r2SCAN gives BaNaP in No. 189 an electronic dielectric constant of 7.31. HSE06 gives Rb2KBiF6 in Fm-3m an electronic dielectric constant of 2.06, a lowest zone-centre optical mode frequency of -92 cm-1 and a highest Γ-point phonon frequency including LO–TO splitting of 474 cm-1. r2SCAN gives NaLiSO4 in P212121 an electronic dielectric constant of 2.21, a frequency of the lowest-lying optical mode of 61 cm-1, a highest Γ-point phonon frequency including LO–TO splitting of 1237 cm-1 and a Pekar factor 1/ε$_{∞}$ − 1/ε_0 of 0.271. r2SCAN predicts that SmBiP$_{2}$O$_{8}$ in No. 4 has an electronic dielectric constant of 3.73, a frequency of the lowest-lying optical mode of 63 cm-1, a highest Γ-point phonon frequency including LO–TO splitting of 1170 cm-1 and a width of the range with a negative dielectric constant within the 770–1250 cm⁻¹ window of 7 cm-1. r2SCAN predicts that Ar2BiScF6 in Fm-3m has an electronic dielectric constant of 2.63, a lowest zone-centre optical mode frequency of 91 cm-1 and a highest Γ-point phonon frequency including LO–TO splitting of 557 cm-1. r2SCAN gives GeSi$_{2}$O$_{6}$ in No. 5 an electronic dielectric constant of 2.54, a frequency of the lowest-lying optical mode of 128 cm-1, a highest Γ-point phonon frequency including LO–TO splitting of 1197 cm-1 and a Pekar factor 1/ε$_{∞}$ − 1/ε_0 of 0.190. r2SCAN gives Ni$_{2}$NaS$_{3}$ in No. 166 an electronic dielectric constant of 11.53, a lowest zone-centre optical mode frequency of 55 cm-1 and a highest Γ-point phonon frequency including LO–TO splitting of 388 cm-1. r2SCAN predicts that zircon-type VLuO$_{4}$ has an electronic dielectric constant of 4.14, a lowest zone-centre optical mode frequency of 97 cm-1 and a highest Γ-point phonon frequency including LO–TO splitting of 972 cm-1. r2SCAN predicts that Ca3GaN3 in Imm2 has an electronic dielectric constant of 5.61, a lowest zone-centre optical mode frequency of 148 cm-1, a highest Γ-point phonon frequency including LO–TO splitting of 648 cm-1 and a mean wavenumber of the polar vibrational modes of 270 cm-1. r2SCAN gives NaIF$_{4}$ in No. 140 an electronic dielectric constant of 2.48, a lowest zone-centre optical mode frequency of 25 cm-1, a highest Γ-point phonon frequency including LO–TO splitting of 535 cm-1, a wavenumber of the lowest infrared-active vibration of 25 cm-1 and a static birefringence of 0.050. r2SCAN gives InBrF$_{2}$ in No. 12 an electronic dielectric constant of 2.77. r2SCAN predicts that IrCaRbH$_{6}$ in No. 186 has an electronic dielectric constant of 3.30, a lowest zone-centre optical mode frequency of 33 cm-1, a highest Γ-point phonon frequency including LO–TO splitting of 2078 cm-1 and a mean wavenumber of the polar vibrational modes of 116 cm-1. r2SCAN predicts that NaOH·2H$_{2}$O in No. 8 has an electronic dielectric constant of 2.22. r2SCAN predicts that BaC$_{4}$O$_{4}$ in No. 12 has an electronic dielectric constant of 3.14. r2SCAN predicts that B4 MgS has an electronic dielectric constant of 3.76, a lowest zone-centre optical mode frequency of 93 cm-1 and a highest Γ-point phonon frequency including LO–TO splitting of 436 cm-1. In experiments on MgS (rock-salt, Fm-3m), the electronic permittivity is 5.11. r2SCAN gives GaInSe$_{2}$S in No. 9 an electronic dielectric constant of 6.42, a lowest zone-centre optical mode frequency of 48 cm-1 and a highest Γ-point phonon frequency including LO–TO splitting of 344 cm-1. r2SCAN gives ScAcO$_{3}$ in No. 167 an electronic dielectric constant of 4.54, a lowest zone-centre optical mode frequency of -51 cm-1 and a highest Γ-point phonon frequency including LO–TO splitting of 699 cm-1. r2SCAN predicts that TaSmRa$_{2}$O$_{6}$ in No. 225 has an electronic dielectric constant of 4.34, a lowest zone-centre optical mode frequency of 48 cm-1, a highest Γ-point phonon frequency including LO–TO splitting of 803 cm-1 and a mean wavenumber of the polar vibrational modes of 118 cm-1. r2SCAN gives RbBF$_{4}$ in No. 216 an electronic dielectric constant of 1.78. r2SCAN gives SnBeLiF$_{7}$ in No. 14 an electronic dielectric constant of 1.73. HSE06 gives pyrite-type MgF$_{2}$ an electronic dielectric constant of 2.01, a lowest zone-centre optical mode frequency of 130 cm-1 and a highest Γ-point phonon frequency including LO–TO splitting of 600 cm-1. Experimentally, MgF2 (rutile, P42/mnm) has an electronic permittivity of 1.9. r2SCAN predicts that IrBr$_{3}$ in No. 12 has an electronic dielectric constant of 5.47. r2SCAN gives TiCa$_{2}$O$_{4}$ in No. 138 an electronic dielectric constant of 4.56, a lowest zone-centre optical mode frequency of -36 cm-1 and a highest Γ-point phonon frequency including LO–TO splitting of 832 cm-1. PBEsol gives LiCaF3 in Pm-3m an electronic dielectric constant of 2.49, a lowest zone-centre optical mode frequency of -81 cm-1 and a highest Γ-point phonon frequency including LO–TO splitting of 656 cm-1. r2SCAN gives Pb$_{2}$PoSe in No. 227 an electronic dielectric constant of 24.69. PBEsol gives Li2TiWO6 in R3 an electronic dielectric constant of 5.78, a lowest zone-centre optical mode frequency of 152 cm-1, a highest Γ-point phonon frequency including LO–TO splitting of 906 cm-1 and a mean wavenumber of the polar vibrational modes of 191 cm-1. r2SCAN gives Li2ZrBr6 in P-31m an electronic dielectric constant of 3.73. r2SCAN gives KNa(IO3)2 in P21/c an electronic dielectric constant of 2.93, a lowest zone-centre optical mode frequency of -43 cm-1 and a highest Γ-point phonon frequency including LO–TO splitting of 829 cm-1. r2SCAN predicts that CsCu2Br3 in Cmcm has an electronic dielectric constant of 3.51, a frequency of the lowest-lying optical mode of -44 cm-1 and a highest Γ-point phonon frequency including LO–TO splitting of 186 cm-1. r2SCAN gives TlLi$_{3}$Cl$_{6}$ in No. 12 an electronic dielectric constant of 3.30. r2SCAN predicts that BaMg2Sb2 in P-3m1 has an electronic dielectric constant of 8.75, a lowest zone-centre optical mode frequency of 72 cm-1, a highest Γ-point phonon frequency including LO–TO splitting of 263 cm-1 and a mean wavenumber of the polar vibrational modes of 113 cm-1. r2SCAN predicts that PbLiCsS$_{2}$ in No. 119 has an electronic dielectric constant of 5.05, a frequency of the lowest-lying optical mode of -81 cm-1 and a highest Γ-point phonon frequency including LO–TO splitting of 293 cm-1.